First-principles data

transition-state theory on ωB97M-V//r2SCAN+rVV10 run on amorphous HfO2 surface bearing 6.7 OH groups per nm², reaction C2H5S* → C2H4 + S* + H* at a full inhibitor layer of ethanethiol (bound by EtSH + OH* → C2H5S* + H2O; 3.3 per nm²), in-plane cell area 1.19 nm² (remark: r2SCAN+rVV10 missed its lab check on layers' densities and losses; one patch of a glass that a learned potential made; the reference surface relaxed to a lower form; with estimated vibrations) finished: decadic logarithm of the rate constant for the forward step in s⁻¹ at 250 °C = -9.4
transition-state theory on rev-vdW-DF2//r2SCAN+rVV10 run on amorphous Al2O3 surface bearing 7.2 OH groups per nm², reaction C4H10O3P* + H* → C4H10 + HO3P* at a full inhibitor layer of butylphosphonic acid (bound by BuPO3H2 + OH* → PC4H10O3* + H2O; 5.4 per nm²), in-plane cell area 1.11 nm² (remark: r2SCAN+rVV10 missed its lab check on layers' densities and losses; a higher saddle may lie on the way; one patch of a glass that a learned potential made; other bonds change too; the slab has a lower form; with estimated vibrations) finished: decadic logarithm of the rate constant for the forward step in s⁻¹ at 250 °C = -18.6